Simulation summary

an O vacancy holding two H in amorphous In-Zn oxide (In:Zn = 1:3), mean over sites by HSE06 (relaxed in HSE06) (remark: a learned potential made the glass; not checked against measurements) → energy change per H on filling the vacancy from H2 gas (negative if energy is released), charge state 0 when empty and 0 when filled, EF = EC 0.20 eV, energy change per H on filling the vacancy from H2 gas (negative if energy is released), charge state +2 when empty and 0 when filled, EF = EC 0.48 eV